Simulation summary

Formula, Symmetry, System, Theory, Remark, "Shortest As–Zr bond length, q = -3 [Å]"
ZrO2, Pca21, interstitial As, DFT-r2SCAN, the guest may have taken a host atom's site; this charge state isn't settled, 2.45